First-principles data

GaInO3 in R32; GGA-PBEsol; density: 6.906 g/cm³; mean distance to the nearest neighbour: 2.029 Å; lattice constant a: 5.278 Å; lattice constant c: 13.90 Å; mean distance from In to its 6 nearest neighbours: 2.181 Å
BaBi4Hg2Sr3 in Cm; GGA-PBEsol; density: 7.608 g/cm³; mean distance to the nearest neighbour: 3.116 Å; lattice constant a: 15.73 Å; lattice constant b: 7.097 Å; lattice constant c: 7.164 Å; β of the conventional cell: 116.7 °
As2BIn3Sb2 in Amm2; r²SCAN; density: 5.669 g/cm³; mean distance to the nearest neighbour: 2.471 Å; lattice constant a: 4.256 Å; lattice constant b: 8.476 Å; lattice constant c: 12.16 Å; mean distance from In to its 4 nearest neighbours: 2.717 Å
AlAs3GaIn2Sb in Cm; GGA-PBE; density: 4.964 g/cm³; mean distance to the nearest neighbour: 2.555 Å; lattice constant a: 28.17 Å; lattice constant b: 4.304 Å; lattice constant c: 7.454 Å; β of the conventional cell: 95.05 °
CN3Nb2Ta2 in P3m1; GGA-PBEsol; density: 11.84 g/cm³; mean distance to the nearest neighbour: 2.182 Å; lattice constant a: 2.980 Å; lattice constant c: 10.98 Å; mean distance from N to its 6 nearest neighbours: 2.209 Å; mean distance from C to its 6 nearest neighbours: 2.177 Å
AlInO3 in C2/m; GGA-PBE; density: 5.161 g/cm³; mean distance to the nearest neighbour: 1.855 Å; lattice constant a: 13.03 Å; lattice constant b: 3.196 Å; lattice constant c: 5.979 Å; β of the conventional cell: 101.1 °
Cd2MgZnSn4O12 in R3; GGA-PBE; density: 6.439 g/cm³; mean distance to the nearest neighbour: 2.094 Å; lattice constant a: 5.466 Å; lattice constant c: 29.34 Å; mean distance from Zn to its 3 nearest neighbours: 2.088 Å; mean distance from Mg to its 3 nearest neighbours: 2.101 Å
Co2NiPtSi8 in I4/mmm; GGA-PBEsol; density: 6.156 g/cm³; mean distance to the nearest neighbour: 2.329 Å; lattice constant a: 5.424 Å; lattice constant c: 10.93 Å; mean distance from Ni to its 8 nearest neighbours: 2.337 Å; mean distance from Pt to its 8 nearest neighbours: 2.458 Å